Relaxed structures from a DFT study of these cases:
- an O vacancy with added NH near the interface of amorphous HfO2 on amorphous In3GaZn2O8
- an O vacancy near the interface of amorphous HfO2 on amorphous In3GaZn2O8

They can include metastable forms and reference structures, such as a clean host or a free molecule. Learned potentials proposed many of the starting structures, and made any amorphous part.

A periodic cell (Ga10HHf40In30NO159Zn20, charge +5, net moment 1 μB), relaxed in HSE06:
261
Lattice="11 0 0 0 11 0 0 0 26.6804" pbc="T T T"
O 4.355 5.855 0.335
In 1.714 9.312 0.28
O 5.078 0.093 0.543
O 3.466 8.335 0.708
Ga 0.823 4.125 0.762
O 10.497 5.443 0.894
In 9.653 1.84 0.955
Zn 5.038 1.971 1.085
O 0.377 7.85 1.145
O 7.025 5.319 1.421
Zn 6.876 7.336 1.453
O 7.488 9.741 1.465
O 8.826 7.396 1.589
In 9.729 9.356 1.804
O 0.583 2.633 1.908
O 0.721 10.263 1.93
In 1.895 0.996 1.973
O 1.929 5.105 1.98
In 4.792 9.558 1.953
In 3.653 6.557 2.125
Zn 7.165 0.518 2.26
In 8.899 5.271 2.325
O 9.156 0.335 2.42
O 3.55 2.216 2.402
Ga 0.731 6.503 2.414
O 6.395 2.322 2.547
Zn 5.941 4.174 2.482
O 9.152 3.191 2.729
O 5.37 7.671 2.76
O 3.116 10.464 2.951
Zn 3.008 3.853 3.284
O 2.117 7.402 3.265
O 4.588 5.073 3.452
O 5.79 10.725 3.489
O 10.493 5.949 3.645
In 1.566 9.291 3.745
Zn 4.273 0.929 3.783
O 10.291 9.098 3.909
Zn 7.78 2.456 3.968
In 10.98 3.391 3.974
O 7.883 5.604 4.209
O 0.624 1.291 4.265
In 9.936 0.103 4.533
In 5.758 6.581 4.654
In 9.231 7.374 4.655
O 1.836 3.932 4.79
O 8.009 0.667 4.905
O 7.277 8.076 4.85
In 6.632 9.923 5.259
O 3.476 1.407 5.422
O 9.749 3.617 5.606
O 7.043 3.061 5.67
O 3.839 6.868 5.711
Ga 8.056 4.633 5.819
O 1.867 9.22 5.796
In 1.52 1.26 6.193
In 2.615 5.214 6.223
O 4.73 9.741 6.244
O 6.297 5.47 6.319
O 10.697 0.023 6.524
O 9.879 7.895 6.544
Ga 3.407 8.452 6.501
Ga 4.256 0.453 6.781
Zn 5.476 3.549 6.806
In 7.616 1.385 6.91
Zn 0.294 9.141 6.944
O 7.427 10.324 7.156
O 5.57 1.543 7.401
O 8.777 5.263 7.431
O 0.957 5.431 7.399
O 3.838 4.202 7.502
In 10.501 3.904 7.619
O 2.744 0.418 7.806
O 0.822 2.25 7.931
Ga 9.104 7.005 7.903
O 9.06 2.23 8.068
Zn 6.406 5.976 8.129
O 3.028 8.159 8.321
In 10.348 0.527 8.557
O 7.504 7.515 8.718
O 6.377 4.027 8.802
O 0.557 9.687 8.865
Zn 1.225 6.372 9.018
In 7.027 9.642 9.03
O 10.326 6.926 9.277
In 2.661 10.004 9.332
Zn 5.399 1.207 9.388
Zn 2.123 2.026 9.372
In 4.397 4.352 9.542
O 4.905 10.289 9.586
O 7.271 1.068 9.71
In 8.025 3.246 9.691
O 9.098 9.918 9.668
O 9.985 4.162 9.811
O 5.303 6.334 9.825
O 4.021 2.382 9.926
O 2.682 5.474 10.098
In 3.578 7.367 10.223
Ga 10.568 8.688 10.224
O 10.404 1.135 10.528
O 1.335 7.689 10.648
O 2.334 0.423 10.76
Ga 9.773 5.828 10.821
In 7.007 7.037 10.916
O 6.635 9.04 11.083
In 8.538 0.349 11.177
O 1.658 2.909 11.161
O 8.013 5.254 11.284
O 9.202 7.617 11.339
In 10.624 2.985 11.604
O 3.553 8.908 11.587
Ga 5.101 9.985 11.55
O 8.519 2.533 11.669
Zn 0.757 0.329 11.836
In 3.579 1.861 11.945
In 2.079 4.752 11.996
O 10.995 9.549 12.015
O 10.935 5.139 12.146
O 5.386 0.736 12.235
O 4.092 3.983 12.206
H 7.933 2.786 12.389
In 1.628 8.183 12.66
O 5.964 6.372 12.872
O 8.123 10.576 13.035
In 9.385 8.708 13.093
O 10.877 1.496 13.164
Zn 7.773 5.451 13.267
O 2.905 6.373 13.286
Ga 4.555 5.296 13.359
O 2.717 0.969 13.633
O 6.815 2.527 13.602
O 5.316 9.724 13.646
O 10.964 7.362 13.784
N 6.488 3.663 13.92
O 1.36 3.89 13.906
Zn 6.034 7.96 14.037
Hf 6.489 0.321 14.116
O 7.956 7.642 14.072
Zn 3.458 10.267 14.302
O 9.172 4.702 14.357
Hf 0.072 5.467 14.365
O 2.317 8.672 14.595
Zn 9.814 0.862 14.744
Hf 1.277 2.016 14.685
O 4.43 5.246 15.216
O 0.487 0.02 15.434
O 8.112 0.472 15.399
Hf 3.147 7.012 15.469
O 5.029 2.192 15.645
O 10.492 2.626 15.607
Zn 8.547 6.907 15.681
O 4.966 7.93 15.693
O 1.558 5.809 15.895
Hf 5.795 3.985 16.145
O 5.858 10.771 16.113
O 7.177 5.494 16.223
O 3.101 10.572 16.235
O 2.432 2.347 16.337
O 10.106 5.969 16.258
O 7.508 2.84 16.425
Hf 9.207 3.962 16.418
Hf 1.294 9.763 16.715
Hf 4.232 1 16.968
O 7.613 7.912 17.103
Hf 5.787 8.978 17.198
Hf 7.782 0.971 17.317
O 2.442 7.856 17.284
O 10.748 8.323 17.385
O 0.008 4.155 17.69
Hf 0.649 6.452 17.664
O 9.45 10.718 17.715
Hf 1.837 3.358 17.926
O 5.603 4.424 18.142
O 8.523 4.713 18.245
Hf 7.046 6.095 18.199
O 9.242 2.108 18.276
O 5.948 1.324 18.35
Hf 9.023 8.854 18.411
O 5.311 7.414 18.458
O 4.467 9.997 18.473
O 7.186 10.031 18.511
O 1.305 10.734 18.467
O 3.465 2.129 18.64
O 2.145 5.202 18.721
O 0.933 2.125 19.175
Hf 10.464 0.613 19.274
Hf 9.937 3.736 19.488
O 10.663 6.001 19.513
O 8.246 7.206 19.485
Hf 3.608 8.21 19.459
Hf 5.261 2.957 19.591
O 1.541 7.802 19.797
O 10.016 9.524 20.033
Hf 5.903 10.699 20.038
Hf 2.502 0.789 20.089
O 6.927 2.76 20.501
O 4.577 1.147 20.697
O 9.831 1.998 20.732
O 8.667 4.643 20.742
Hf 1.508 5.838 20.655
O 3.646 6.591 20.65
O 2.739 9.83 20.749
O 5.056 9.078 20.896
O 0.667 0.261 21.011
O 0.446 4.062 21.011
Hf 9.294 6.462 21.133
O 4.397 3.835 21.167
Hf 0.731 9.153 21.231
O 7.347 10.738 21.347
O 2.338 2.034 21.696
O 0.113 7.067 21.902
Hf 0.335 2.221 22.099
Hf 7.525 3.678 22.133
O 8.072 7.723 22.12
Hf 4.361 5.633 22.323
O 6.39 5.369 22.377
O 2.238 5.709 22.546
Hf 3.907 9.255 22.642
Hf 4.165 2.252 22.709
Hf 8.224 9.637 22.67
O 1.983 8.657 22.842
O 10.232 9.494 22.805
O 4.226 0.152 23.121
O 8.814 5.392 23.086
O 6.216 2.47 23.256
O 8.929 2.687 23.314
O 4.798 7.489 23.277
O 0.614 0.753 23.729
O 4.038 4.133 23.663
O 0.458 3.325 23.818
Hf 7.269 6.696 23.81
Hf 1.347 6.956 23.84
O 7.248 8.755 24.26
O 8.626 10.986 24.275
O 3.222 1.913 24.577
Hf 9.755 4.268 24.574
Hf 7.546 1.791 24.691
Hf 10.537 10.313 24.704
O 6.149 0.291 24.926
O 10.94 5.982 24.902
O 3.798 9.303 24.858
O 5.771 5.926 25.012
O 2.853 6.417 25.032
Hf 4.146 0.215 25.299
Hf 1.184 1.964 25.278
O 0.611 8.572 25.252
O 8.044 3.59 25.488
O 8.412 6.358 25.476
Hf 3.835 4.421 25.634
Hf 4.505 7.489 25.626
Hf 7.333 9.99 26.013
O 10.866 0.621 26.211
O 10.595 3.163 26.202
O 9.313 9.212 26.214
O 2.155 3.591 26.284
Zn 6.741 4.742 26.291
O 5.268 3.254 26.372
Hf 10.022 7.164 26.356
O 2.394 0.362 26.52
O 7.941 1.014 26.65
O 6.097 8.445 26.674
